gas-phase dissociative electron attachment e⁻ + ZnH(iPr) → Zn(iPr)⁻ + H; PBE0-D3(BJ)//ωB97X-D3(BJ) (remark: not checked against measurements); 0 K thermochemical threshold energy 2.36 eV
unsupported 4-cation-layer slab model of the brookite TiO2 (010) surface, 9.2 x 5.4 x 5.1 Å reference cell for hkl, uncovered surfaces; HSE06 on r²SCAN+rVV10 geometries (remark: not checked against measurements; the k-mesh can miss a band edge); energy from the valence band maximum to the vacuum level (average of both surfaces) 8.44 eV; mean electron affinity of the two faces 3.91 eV; computed bandgap (counting any surface states) 4.5 eV
protonolysis reaction RhCl(CO)2 + (CH3)2NNH2 → Rh(CH3N(CH3)NH)(CO)2 + HCl in the gas phase; r²SCAN-D4//ωB97X-D3(BJ) (remark: the same calculation in ωB97M-V missed its lab check on transition metals' reaction enthalpies); molar reaction enthalpy ΔrH at T = 298 K -28.4 kJ mol⁻¹
amorphous organosilicate dielectric (SiCOH) averaging 0.67 methyl groups per silicon atom (simulated as Si27C18O45H54), one H2 molecule, saddle point at one cell's diffusion bottleneck, centred 1.9 Å from the closest atom of the pristine glass, with a shortest contact of 2.34 Å (H–H); r²SCAN+rVV10 (remark: the glass is a bond-switching model); net Bader charge on the molecule 0.00 e; internuclear distance of the molecule's bond 0.744 Å; maximum atomic displacement of the glass 0.74 Å; host strain energy 0.05 eV
amorphous InGaZnO4 cooled from the melt at 270 K/ps, O atom (bonded to 2 Ga and 1 Zn; 3.58 Å from the defect) at interstitial H (charge +1; as a hydroxyl; nearest metals Ga at 2.4 Å, Zn at 2.6 Å, Ga at 2.6 Å, In at 2.7 Å and In at 2.7 Å); HSE06 on r²SCAN geometries (remark: such values missed their lab check; a learned potential made the glass); electric quadrupole coupling constant C_Q of the O-17 nucleus 5.59 MHz
Ge(110) with adsorbed H covering the rest of the surface, band of the bend of GeH bonded to three Ge (4 modes per cell) at the reacting site after the step SiH4(g) → SiH3* + H* (at two bonded surface atoms (bare Ge and bare Ge)), simulation cell of 1.4 nm²; r²SCAN+rVV10 (remark: the product may have lower forms); intensity-weighted band centre (harmonic) 576 cm⁻¹; harmonic freq. (deuterated, H → D) 413 cm⁻¹
isolated Br⁰–W⁰ atom pair, lowest state found, head-on (180° c.m. scattering), c.m. energies; scalar-relativistic LDA (remark: not checked against measurements; lacks spin-orbit coupling, which matters here); minimum approach distance at an energy of 1 eV 1.804 Å; minimum approach distance at an energy of 3 eV 1.742 Å; minimum approach distance at an energy of 10 eV 1.608 Å; minimum approach distance at an energy of 30 eV 1.414 Å; minimum approach distance at an energy of 100 eV 1.157 Å
slab model of the orthorhombic Pca21 HfO2 (110) surface (free-standing, 8 cation layers), polar axis ∥ c, surface O-to-F exchange (2 F per O) at a coverage of 1 exchanged O per 36 Å² on each face; PBEsol on r²SCAN+rVV10 geometries (remark: not checked against measurements); surface energy (mean of both faces, relative to the crystal and free HF and H2O at 0 K) 0.4 J/m²; E − E_ref (ref.: bulk monoclinic P21/c with isolated HF and H2O at 0 K) 168.9 meV per cation; bulk energy difference ΔE, parent phase minus monoclinic (P21/c) phase 60.0 meV per cation; reaction energy ΔEr of the pristine film with HF, releasing H2O, per O replaced by 2 F (negative if favourable) -2.959 eV; absolute difference in E_vac between the top and bottom surfaces 0.01 eV